At the r2SCAN+rVV10 with HSE06 band edges level, a B vacancy defect (v_B) in monoclinic boron disulfide (space group P21/c, No. 14) (site 4e at 0.02 0.13 0.25, in the growth that favours it most) shows a formation energy with Fermi level at valence band top (charge +1) of 1.32 eV, a formation energy with Fermi level at valence band top (charge 0) of 1.61 eV and a formation energy with Fermi level at valence band top (charge -1) of 3.03 eV. At the HSE level, a (100) slab of double perovskite Ba2YSbO6 (space group Fm-3m, No. 225) (YSbO4-terminated, with O beneath, from the bulk band edges) shows an electron affinity of 0.51 eV. At the PBE0 level, a defect pair of a H interstitial and an Al vacancy defect (H_i–v_Al) in rhombohedral lanthanum aluminate (space group R-3c, No. 167) (remark: the host may rearrange around v_Al–H_i(0); the host may rearrange around v_Al(-1)) shows a binding energy (positive if they attract) (v_Al(-1) + H_i(+1) → v_Al–H_i(0)) of 2.11 eV. At the HSE level, substitutional F on the O site (F_O) in rhombohedral Y3ScO6 (space group R-3, No. 148) (site 18f at 0.03 0.21 0.4) shows an emission width at 300 K (hole capture at charge 0) of 0.72 eV. According to r2SCAN with HSE06 band edges, substitutional S on the O site (S_O) in carlfriesite (CaTe3O8) (site 8f at 0.1 0.24 0.12) (remark: further charges may be stable) has a transition level above valence band (+4/0) of 1.39 eV and a transition level below conduction band (+4/0) of 2.30 eV. At the r2SCAN+rVV10 level, a (001) slab of I-copper tungsten sulfide (terminated by 2 S, with Cu2W beneath) shows a surface energy of 0.17 J/m². According to r2SCAN+rVV10, trigonal Mg2Al2Se3S2 (space group P-3m1, No. 164) has a layer thickness between outermost nuclei of 12.31 Å, a layer strain when freed of 0.0 %, a layer spacing in the crystal of 15.68 Å and a shortest contact between layers of 4.03 Å. At the r²SCAN level, the (110) surface of V4Co5Sb5 (space group I-4) (ending in Co over VSb, from the bulk band edges) shows an electron affinity of 3.78 eV. According to r²SCAN, a (001) slab of tetragonal Zr3Pd4Bi2Sb2 (space group I-42m, No. 121) (terminated by half a plane of ZrBi2, with 2 Pd beneath) has a tensile surface stress averaged over directions of 0.9 N/m. According to HSE, a defect pair of a Ga vacancy defect and substitutional Ti on the Ga site (v_Ga–Ti_Ga) in beta-gallium oxide (space group C2/m, No. 12) (remark: v_Ga can rearrange into a lower defect) has a binding energy (positive if they attract) (Ti_Ga(+1) + v_Ga(0) → Ti_Ga–v_Ga(+1)) of 0.11 eV, a binding energy (positive if they attract) (Ti_Ga(+1) + v_Ga(-1) → Ti_Ga–v_Ga(0)) of 0.85 eV and a binding energy (positive if they attract) (Ti_Ga(+1) + v_Ga(-3) → Ti_Ga–v_Ga(-2)) of 1.66 eV. According to r²SCAN, a (100) slab of tetragonal ErCu4Al8 (space group I4/mmm, No. 139) (terminated by half a plane of Al, with ErAl4 beneath) has a work function of 4.11 eV. At the r2SCAN+U level, the (001) surface of MnCrF4 (space group P21/c) (ending in F over F and MnCr) shows a tensile surface stress averaged over directions of 0.5 N/m. According to r2SCAN+rVV10, a configurationally random alloy of SnTe0.5Sb0.5 (space group Fm-3m, No. 225) has a mixing energy of 21.8 meV/atom, an interaction parameter of 0.174 eV per shared site, a density of 6.80 g/cm³ and a volume above Vegard's law of -1.0 %. At the r2SCAN+rVV10 level, a (10-11) slab of rhombohedral Ag3BiTe3 (space group R-3, No. 148) (Te-terminated, with Ag beneath) shows a surface energy of 0.38 J/m². According to r2SCAN with HSE06 band edges, a H interstitial (H_i) in monoclinic tungsten trioxide (space group P21/c, No. 14) has a transition level above valence band (+1/0) of 2.90 eV and a transition level below conduction band (+1/0) of 0.00 eV. At the r2SCAN with HSE06 band edges level, La on Sr's site in SrZn2O3 (space group Immm) (in the growth that favours it most) shows a formation energy with Fermi level in mid gap of -0.24 eV. According to r2SCAN+U, a (001) slab of monoclinic NaMnF4 (space group P21/c, No. 14) (F-terminated, with F and NaMn beneath) has an outer atoms move out from slab middle (F) of -0.12 Å. According to r2SCAN+rVV10, monoclinic CaNpBr6 (space group C2/m, No. 12) has a layer thickness between outermost nuclei of 3.85 Å, a layer spacing in the crystal of 5.83 Å and a shortest contact between layers of 3.91 Å. At the r2SCAN+U level, the (100) surface of CaNiP2O7 (space group P-1) (ending in O over O and O) shows a surface energy of 0.50 J/m². At the r2SCAN with HSE06 band edges level, Fe on Hf's site in Hf3ZrO8 (space group P1) (site 1a at 0.53 0.5 0.94) shows a zero phonon line (hole capture at charge -2) of 3.56 eV, a relaxation energy (hole capture at charge -2) of 0.83 eV, a mean phonon energy (hole capture at charge -2) of 63 meV, a lower bound on the Huang Rhys factor (hole capture at charge -2) of 13.2, a classical barrier to nonradiative capture (hole capture at charge -2) of 2.25 eV and an emission peak if radiative (hole capture at charge -2) of 2.73 eV. According to r²SCAN, the (130) surface of Ca4N2S (space group Cmcm) (ending in CaS over 2 Ca) has a tensile surface stress averaged over directions of 1.3 N/m. According to r²SCAN, the dilute limit of Y doping in hexagonal Zr2Fe3Si (space group P63/mmc, No. 194) (remark: it replaces Zr) has a heat of solution at saturation of 0.71 eV, a change of volume of 4.7 Å³ per solute atom and a solute moment of -0.4 μB. At the HSE level, a defect pair of substitutional Nb on the Hf site and substitutional C on the O site (Nb_Hf–C_O) in baddeleyite-type hafnium oxide (remark: C_O–Nb_Hf(+7) may not be converged; shallow levels aren't counted) shows a highest stable charge of 7 e. At the r²SCAN level, a (11-2) slab of monoclinic BaGaN (space group C2/m, No. 12) (Ga-terminated, with Ba2N2 beneath) shows a work function of 2.41 eV. According to HSE, a Si self-interstitial (Si_i) in monoclinic BaSi7N10 (space group Pc, No. 7) has a transition level above valence band (-2/-4) of 4.22 eV and a transition level below conduction band (-2/-4) of 1.05 eV. According to r2SCAN+rVV10, romarchite (tin monoxide) has a states at Fermi level with spin-orbit coupling of 0.019 per eV per atom. At the r2SCAN with HSE06 band edges level, an O vacancy defect (v_O) in triclinic Bi7Ta3O18 (space group P1, No. 1) (site 1a at 0.32 0.47 0.93) (remark: further charges may be stable) shows an emission width at 300 K (hole capture at charge 0) of 0.49 eV. At the r2SCAN with HSE06 band edges level, a Sb-on-Bi antisite (Sb_Bi) in triclinic Bi3SbO7 (space group P-1, No. 2) (site 2i at 0.26 0.5 0.88) (remark: further charges may be stable) shows a transition level above valence band (+2/0) of 1.18 eV and a transition level below conduction band (+2/0) of 2.35 eV. According to r2SCAN with HSE06 band edges, a F self-interstitial (F_i) in tetragonal KBi4F13 (space group I-4, No. 82) has a transition level above valence band (0/-1) of 2.16 eV and a transition level below conduction band (0/-1) of 4.45 eV. At the r2SCAN+U level, a (100) slab of monoclinic Sr3Ti2VO9 (space group C2/m, No. 12) (terminated by half a plane of O, with SrTi beneath) shows an outer atoms move out from slab middle (O) of 0.34 Å. According to r²SCAN, a (10-1) slab of tau1-Fe3Al3Si2 (FeSi-terminated, with Al beneath) has an outer atoms move out from slab middle (Si) of -0.06 Å and an outer atoms move out from slab middle (Fe) of -0.09 Å. At the r2SCAN+rVV10 level, a (110) slab of monoclinic K3BP2 (space group C2/c, No. 15) (KP-terminated, with K beneath) shows a surface energy of 0.35 J/m².